First-principles data

Ni₂Al₃ [P3̄m1, trigonal], free-standing [101̄0] NW (diameter 0.74 nm), wire stoichiometry Al₁₄Ni₈, 22 atoms in the 1D unit cell by RPBE on rescaled r2SCAN geometries (remark: partly reconstructed from the ideal cut; a lower structure may have been missed) => Fermi-level density of states D(EF) after broadening (EF lying in the energy gap) 0.225 states/(eV atom)